First-principles data

crystal & symmetry & functional & stiffness matrix element C33 [GPa] & stiffness matrix element C44 [GPa] & Poisson's ratio (Hill) & speed of sound (longitudinal, polycrystalline) [km s⁻¹] & transverse acoustic velocity v$_{T}$ in polycrystalline form [km s⁻¹] & Debye temperature (elastic) [K] \\
\hline
LuMo5 & P4/mmm & GGA-PBEsol & 287.3 & 82.94 & 0.293 & 5.386 & 2.916 & 380.1 \\
Y2ZrP3 & I4/mmm & GGA-PBEsol & 272.5 & 51.63 & 0.227 & 6.457 & 3.837 & 462.8 \\